DFT results

Lu15ScZr16O56 [C2]
functional: HSE06
calculated band gap: 5.83 eV

TiTaSbO₆ [P1̄]
functional: r²SCAN
density: 6.70 g/cm³
energy above competing phases: 8 meV/atom
cohesive energy: 6.27 eV/atom

ferroelectric orthorhombic zirconia, H interstitial defect
functional: derived from the study of a defect (r2SCAN, against HSE06's band edges), and from the study of self-trapping (r2SCAN, with the carrier's self-interaction removed)
cost of replacing a hole by a proton: -1.36 eV

GdNi₂(331) slab [Fd3̄m]
functional: r²SCAN
work function: 3.23 eV

Li₂BaGeS₄ [I4̄2m]
functional: G0W0 from r2SCAN (with r2SCAN's spin-orbit coupling added)
calculated least direct gap by G0W0 with spin-orbit coupling: 4.06 eV
calculated excess of the least direct gap over the band gap by G0W0 with spin-orbit coupling: 0.00 eV

NdRh₂P₂(103) slab [P4/nmm]
functional: r²SCAN
surface energy: 1.21 J/m2

Sr₂CuZn₂ [C2/m]
functional: r2SCAN+rVV10
volume: 26.1 Å³/atom

Ca₇Zr₄TiO₁₆ [Cm]
functional: r²SCAN
remark: the magnetic order is undecided
net magnetic moment: 0.07 μB/atom

SmGa₂ [P6/mmm]
functional: r2SCAN+rVV10
shear modulus: 66 GPa
Young's modulus: 156 GPa

ordered ZnSe₀.₈S₀.₂ [R3m]
functional: DD-r2SCANH with spin-orbit coupling
excess of the least direct gap over the band gap by DD-r2SCANH: 0.00 eV

Cs₂(OH)Cl [P2₁/m]
functional: r2SCAN+rVV10
formation energy: -1.78 eV/atom

Li2BaGeO4 [I-42m]
functional: HSE06+D3
calculated band gap: 5.82 eV

zirconium digermanide(021) slab [Cmcm]
functional: r²SCAN
adsorption energy of H by r2SCAN: -0.19 eV

MnGeO3 [C2/c], (22-1) surface
functional: r2SCAN+U
surface energy: 0.88 J/m2

Ir₂SnSb(120) slab [Pmc2₁]
functional: r2SCAN+rVV10
surface energy: 1.79 J/m2

mercurous tungstate(241̄) slab [C2/c]
functional: r²SCAN
surface energy: 0.32 J/m2

CuInSnS₄ [I4̄]
functional: r²SCAN
electronic permittivity by r2SCAN: 7.21

glaserite-type K₃ScV₂O₈
functional: r2SCAN+rVV10
density: 3.13 g/cm³
energy above competing phases: -34 meV/atom
cohesive energy: 5.64 eV/atom

NiCu₂Zn₅ [P4/mmm]
functional: r2SCAN+rVV10
shear modulus: 35 GPa
Young's modulus: 96 GPa

In7Ga25N32 [P-43m], no spin
functional: r2SCANh
volume: 12.1 Å³/atom

Ba₂Ge₂Te₅ [Pna2₁]
functional: a search for surface states (r2SCAN+rVV10)
remark: may differ on a face or cut of like energy
calculated reach of empty surface states into the gap: 0.00 eV
calculated reach of filled surface states into the gap: 0.23 eV
calculated part of the gap that surface states fill: 0.23 eV

SrPt2As2 [P21/c], (10-1) surface
functional: r2SCAN+rVV10
surface energy: 0.93 J/m2

Sr₇Mn₄O₁₃ [P2₁/c]
functional: r²SCAN
density: 5.16 g/cm³
energy above competing phases: 19 meV/atom
cohesive energy: 5.32 eV/atom

RhCuBe₂(111) slab [P4/mmm]
functional: r²SCAN
work function: 5.01 eV